First-principles data

PdSn4 (Ccce) | DFT (r2SCAN) | density of states within about 0.2 eV of the Fermi level 0.319 states/eV per atom
GaVC2 (P3m1), (11-20) surface, 6.7 Å film | DFT-PBEsol | density of states within about 0.2 eV of the Fermi level 0.485 states/eV per atom
Al4PtCoRu2 (No. 123), (110) facet, 4.2 Å thick | DFT (r2SCAN) | density of states within about 0.2 eV of the Fermi level 0.631 states/eV per atom | spin polarisation near the Fermi level 6.14 % | largest spin moment on one atom 1.500 μB
RuIrCo (Imm2), (100) surface, 4.0 Å film | DFT-PBE | density of states within about 0.2 eV of the Fermi level 1.616 states/eV per atom | spin polarisation near the Fermi level -16.02 % | largest spin moment on one atom 1.699 μB
NiCo2Ti3Si3 (No. 38) | DFT-PBEsol | density of states within about 0.2 eV of the Fermi level 0.747 states/eV per atom
Ru (No. 225), (110) facet, 5.3 Å thick | DFT-PBEsol | density of states within about 0.2 eV of the Fermi level 1.363 states/eV per atom
PdPtGe2 (No. 31) | DFT-PBEsol | density of states within about 0.2 eV of the Fermi level 0.254 states/eV per atom
Li2BaGa2 (I4/mmm) | rSCAN | density of states within about 0.2 eV of the Fermi level 0.344 states/eV per atom